First-principles data

La2Lu3Pd2Ag2 (I4/mmm) was studied in DFT-PBEsol, where its formation energy from the elements equals -0.51 eV/atom.

Ca6SiN2Se (Cmmm, #65) was studied in DFT-r2SCAN, where its volume equals 21.6 Å3/atom.

Within DFT-PBEsol, CsCl-type TmCd (Pm-3m, #221) is found to have a mean linear thermal expansion coefficient at 300 K (full QHA, PBEsol) of 12.5 ppm/K, a proportion of the expansion from γ > 0 modes offset by γ < 0 modes at 300 K in PBEsol of 1 % and an absolute value of the thermal pressure coefficient at 300 K (PBEsol) of 2.38 MPa/K.

Within DFT-r2SCAN, PbSnS2 (R-3m, #166) is found to have a formation energy from the elements of -0.53 eV/atom.

Within r²SCAN+rVV10, Hf3N2S (P6_3/mmc, #194) is found to have a theoretical density of 12.51 g/cm^3, a decomposition energy ΔE_d (compound minus competing phases) of 113 meV per atom, a cohesion energy of 7.26 eV/atom and a density of states at the Fermi level of 0.21 per eV per atom.

Li3CoF6 (Pna2_1, #33) was studied in r²SCAN+U (remark: the magnetic order is undecided), where its largest site-resolved magnetic moment equals 3.13 μB, its magnetisation μ_0M equals 0.00 T and its FM stabilisation energy against the most favourable competing order equals 0.0 meV per magnetic atom.

Within DFT-r2SCAN, CaIrAs (P2_13, #198) is found to have a formation energy from the elements of -0.85 eV/atom.

Within an independent-particle absorption spectrum (r²SCAN, shifted to G0W0's gap), BaInSnH (P3m1) is found to have a variation of the optical absorption onset with polarisation of 0.59 eV, a theoretical maximum solar cell efficiency for a film 500 nm thick of 25.5 %, an α(1064 nm) of 3.34 per μm, a 1064 nm birefringence of 1.027, an optical constant n at 1064 nm of 4.24 and a calculated optical absorption edge minus bandgap of 0.04 eV.